Computed values

| crystal | symmetry | method | intraband plasma frequency [eV] |
|---|---|---|---|
| Zr₆MoZn₅ | Cmmm | r2SCAN, from the optical spectrum | 2.54 |